r²SCAN run on Rb2BeF4 (Pnma) finished: band center of the strongest IR absorption = 809 cm-1, I_IR of the strongest band = 472 km/mol, total intensity of the IR-active modes = 1790 km/mol, maximum polar LO phonon wavenumber = 884 cm-1
r²SCAN+rVV10 run on Ba3TiS5 (I4/mcm, No. 140) finished: Ba RMS displacement per axis at 298 K = 0.109 Å, Ti RMS displacement per axis at 298 K = 0.087 Å, S RMS displacement per axis at 298 K = 0.122 Å
r²SCAN+U run on Ni(VO)2(PO4)2·4H2O (I4/m, No. 87), calculated at 300 K finished: frequency at 50% cumulative lattice thermal conductivity for 100 nm grains = 102 cm-1, frequency at 90% cumulative lattice thermal conductivity for 100 nm grains = 317 cm-1
r²SCAN run on YSi3 (I4/mmm) finished: superconducting gap Δ = 0.55 meV, relative spread of SC gap values = 24 %, λ_L = 60 nm, ξ = 140 nm, renormalized Sommerfeld coefficient γ_0(1 + λ_ep) = 5.3 mJ/(K² mol of formula units), total DOS at the Fermi level (both spins) = 0.35 per eV per atom
r²SCAN run on PbCuP2O7 (P2_1/c, No. 14) finished: largest phonon frequency in the Brillouin zone = 1177 cm-1, ω_LO,max at Γ = 1177 cm-1, phonon band center = 461 cm-1, first-moment Debye temperature = 885 K, largest phonon band gap = 167 cm-1, zero-point vibrational energy (ZPVE) = 85.8 meV per atom
r²SCAN+rVV10 run on Na3Mg2UTe6 (C2/m, No. 12) finished: Na RMS displacement per axis at 298 K = 0.158 Å, Mg RMS displacement per axis at 298 K = 0.141 Å, U RMS displacement per axis at 298 K = 0.102 Å, Te RMS displacement per axis at 298 K = 0.118 Å
r²SCAN+U run on Cu2NiO3 (Pmmn), at 300 K finished: frequency at 50% cumulative lattice thermal conductivity for 100 nm grains = 113 cm-1, frequency at 90% cumulative lattice thermal conductivity for 100 nm grains = 262 cm-1
r²SCAN + spin-orbit coupling run on CoSb3 (Im-3, No. 204), p-type conduction (remark: The undoped crystal's own electrons and holes change the coefficient by 10 μV/K or more up to 10¹⁸ per cm³ at 600 K and up to 10¹⁹ at 900 K, and the second set's often at heavier doping and lower temperature too. Those values hang on the gap, and on giving electrons and holes the same relaxation time. HSE06 gives these bands a gap of 0.65 eV) finished: max. power factor/τ (Seebeck magnitude ≥ 100 μV/K, T = 300 K) = 1.2 ×10¹⁰ W/(m K² s)
r²SCAN+rVV10 run on ordered Y2Te0.5Se2.5 (C2/m, No. 12) finished: specific heat c_v at 298 K = 0.273 J/(g K)
r²SCAN+U run on BaMn(SO4)2 (R-3, No. 148) (remark: without LO-TO splitting) finished: ω_max(Γ) = 1161 cm-1
r²SCAN run on Zr3WN6 (Cmc2_1, No. 36) finished: ΔE_f = -1.42 eV atom⁻¹
HSE06 + spin-orbit coupling run on ordered Hg0.25Cd0.75S (Pmn2_1, No. 31), p-type conduction finished: max. power factor/τ (Seebeck magnitude ≥ 100 μV/K, T = 300 K) = 10 ×10¹⁰ W/(m K² s)